1. Sn2SeS [No. 31]: r2SCAN meta-GGA total magnetic moment per atom 0.00 μ_B/atom
2. Sr2AlWO6 [No. 225]: r2SCAN meta-GGA total magnetic moment per atom 0.10 μ_B/atom
3. Ag3AuSb4Te4 [Pc]: r2SCAN+rVV10 total magnetic moment per atom 0.00 μ_B/atom
4. Mn2Fe3Ga3 [Cmmm]: r2SCAN meta-GGA total magnetic moment per atom 1.63 μ_B/atom